* rutile (TiO2), tantalum replacing titanium, charge 0, spin 1/2, about C2v symmetry, nucleus: Ti with 6 O at 1.92 to 2.00 Å, 3.56 Å from the atom with the most spin, mean of 2 alike: r2SCAN on HSE06 geometries (remark: hardly checked against measurements for such a metal; the defect's images may have set the spin's place; the orbital term is left out, and may be large; in a test radical the isotropic part was over 25% off the all-electron value) axial ⁴⁷Ti hyperfine coupling b (A∥ = a + 2b) -0.39 MHz
* bare Pd(111), C atom (in C2H5; bonded to 3 H and C; one of 2 alike) of reacted AlEt3 (split into C2H5Al (on Pd) and 2 × C2H5 (on Pd)), coverage 0.95 per nm²: r2SCAN ΔSCF on r2SCAN+rVV10 geometries (remark: not checked against measurements; other products may be lower) core-level C 1s binding-energy shift (relative to C bonded to 3 H and C in gaseous AlEt3, after adding the adsorbate-free surface's work function) -1.12 eV, initial-state part of the C 1s shift (relative to C bonded to 3 H and C in gaseous AlEt3, after adding the adsorbate-free surface's work function) 1.30 eV, final-state (screening) part of the C 1s shift (relative to C bonded to 3 H and C in gaseous AlEt3, after adding the adsorbate-free surface's work function) -2.42 eV
* the aqueous equilibrium [B(H2PO4)(OH)2(H2O)] ⇌ [B(HPO4)(OH)2]⁻ + H2O + H⁺, ligand, in any protonation state: phosphate: r2SCAN-D4/SMD//B3LYP-D4 with 12 explicit outer waters (remark: the same calculation in ωB97M-V/SMD missed its lab check; the method's mean absolute error on like measurements is 2.6 log units) pKa at 25 °C 0.6
* bare bixbyite Sc2O3(111) surface, reaction Sc* + BCl3(g) → [1 B in Sc's place]* + ScCl3(g) at a top Sc atom (originally bonded to 5 O), 1.67 nm² slab cell: RPBE//r2SCAN+rVV10 (remark: not checked against measurements) reaction energy of the conversion 0.99 eV
* an antiparallel bilayer of GaSe-type AlS on GaS in AbbA CbbC stacking, sites lettered from the bottom, anions in capitals, strained to a common lattice: LDA (remark: not checked against measurements) valence band maximum relative to the vacuum above -6.097 eV, conduction band minimum relative to the vacuum above -4.423 eV
* hexagonal La2O3, chromium replacing lanthanum, charge -2, spin 5/2, about C1 symmetry, nucleus: O with 3 La at 2.35 to 2.36 Å and 1 Cr at 2.63 Å, 2.63 Å from the atom with the most spin: HSE06 (remark: this charge is never the stable one; the ground state is unsure) net p spin on the atom (in its PAW sphere) 0.005 electrons
* ordered Hf0.5Zr0.5O2 in Pc, vacant oxygen site neighboring yttrium replacing hafnium, polar orthorhombic phase, Hf and Zr in alternate (001) planes, charge -1, on the O site with 2 Hf at 2.12 to 2.24 Å and 2 Zr at 2.15 to 2.26 Å, atom: Hf with 6 O at 2.04 to 2.28 Å, 2.3 Å from the defect: HSE06 ΔSCF on r2SCAN geometries (remark: such values missed their lab check, which had only other elements; the frozen core may make Hf's shifts 10 to 20% too large) core-level Hf 4f binding-energy shift (relative to the perfect crystal) -0.79 eV
* MgZn3Se4 in P-43m, Ti on Mg's site, an ordered alloy: DD-RSH-CAM (remark: this method missed its lab check on levels) zero phonon line (hole capture at charge 0) 1.75 eV, relaxation energy (hole capture at charge 0) 0.39 eV, mean phonon energy (hole capture at charge 0) 25 meV, lower bound on the Huang Rhys factor (hole capture at charge 0) 15.8, classical barrier to nonradiative capture (hole capture at charge 0) 1.18 eV, emission peak if radiative (hole capture at charge 0) 1.36 eV
* an O vacancy near the interface of HfO2/SiO2 on Si(001) (model 2), 2.8 Å into the amorphous SiO2 from interface 3, the second interface of SiO2 with HfO2, at a site bonded to 2 Si: r2SCAN (remark: one site in one model; a metastable level in HSE06; the carrier is trapped on other atoms nearby; its rebonding leaves an atom further out short of a bond; the defect moves or rebonds away from this site; not converged with the cell's size; the same calculation in HSE06 missed its lab check) transition level above valence band of Si (+2/+1) 0.37 eV
* a single W adatom at a B step (with a triangular microfacet) of Os(0001): RPBE (remark: the same calculation in r2SCAN+rVV10 missed its lab check on metal adatoms) adsorption energy at the step's foot, from the free atom (negative if bound) -6.878 eV
* a-In-Ga-O (cation ratio In:Ga = 2:1), Ga atom (bonded to 4 O; 3.52 Å from the defect) at an O vacancy holding one H (charge -1; as H on metal; the missing O was bonded to 1 In and 2 Ga; nearest metals In at 1.5 Å, Ga at 2.1 Å, Ga at 2.1 Å, In at 3.2 Å and Ga at 3.4 Å): r2SCAN (remark: such values missed their lab check; a learned potential made the glass; the structure isn't a minimum in HSE06; it may ionize in a larger cell; metals trap two of the electrons, and in HSE06 such forms are almost never as stable as charge +1; the sign means little, as η is near 1) quadrupole coupling C_Q of ⁷¹Ga -21.4 MHz, field-gradient asymmetry η 0.99
* the reaction HCOOH* → HCO* + OH* on Ir(111) precovered with 3.1 acac per nm², 1.61 nm² cell, acac: acetylacetonate: r2SCAN+rVV10//rev-vdW-DF2 (remark: the same calculation in rev-vdW-DF2 missed its lab check on clean surfaces' barriers; the layer has a lower arrangement that the search missed; counts from the reactant's rearranged layer; the top may be too high, as its layer is in a higher form than the reactant's; the search may have missed a lower arrangement of the layer; it binds differently on the clean surface; the clean surface's cell may differ in width) energy of the transition state less that on the clean surface, both relative to the gas 0.46 eV
* interstitial hydrogen near the interface between HfO2 and Ge(001), 0.2 Å into the amorphous HfO2 from interface 1, the upper (001) face of Ge against HfO2, bonded to 1 O at charge +1, bonded to 1 O at charge -1: HISS (remark: one site in one model; includes a wider rearrangement of the stack; the H stays a proton, with its electrons on the stack's own atoms; its depth differs with its charge; the same calculation in HSE06 missed its lab check) effective correlation energy U (charge 0) -0.53 eV
* a-Ga-Zn-O (cation ratio Ga:Zn = 2:1), O atom (bonded to 2 Ga and 2 Zn; 2.65 Å from the defect) at interstitial H (charge -1; as H on metal; nearest metals Ga at 1.6 Å, Zn at 1.9 Å, Ga at 3.0 Å, Ga at 3.3 Å and Ga at 3.6 Å): HSE06 on r2SCAN geometries (remark: such values missed their lab check; a learned potential made the glass; usually not the lowest form at this charge; includes a lasting rearrangement of the glass; the sign means little, as η is near 1) quadrupole coupling C_Q of ¹⁷O -1.83 MHz
* SiO2, recoiling O atom, α-quartz structure, bonded to 2 Si, 180-atom cell at 0 K, kicked about 3° off [10-10], 28° from pointing at a bonded neighbour, on a line that passes 0.8 Å from the Si atom 1.4 Å ahead, one trajectory after a recoil of 35.7 eV: r2SCAN molecular dynamics potential energy over the perfect crystal's (at 27.77 fs) 21.07 eV, potential energy over the perfect crystal's (at 41.25 fs) 25.33 eV, potential energy over the perfect crystal's (at 63.06 fs) 20.89 eV, potential energy over the perfect crystal's (at 94.01 fs) 20.08 eV, potential energy over the perfect crystal's (at 140.12 fs) 18.54 eV, potential energy over the perfect crystal's (at 208.23 fs) 16.19 eV
* PF/RuAl(110) with mixed Al/Ru termination: r2SCAN+rVV10//rev-vdW-DF2 (remark: the same calculation in rev-vdW-DF2 missed its lab check; the slab's lower magnetic state isn't used) formation energy (against HF(g), PH3(g) and H2(g)) -2.53 eV